Within PBEsol ΔSCF on r2SCAN+rVV10 geometries, an F atom (bonded to Mo, and to Hf of the surface; one of 2 alike) of intact adsorbed MoF6 on aminated m-HfO2(001) surface with bridging NH2 and bridging OH coverages of 3.8 and 3.8 nm⁻², respectively (coverage 0.95 per nm²) (remark: its lab check passed, but had no case like this; the surface is metastable, as it has a lower form; at best metastable, as a reacted form is lower) is found to have a F 1s core-level binding energy (CLBE, from the surface's pre-adsorption vacuum level, aligned to one measured peak) of 689.26 eV.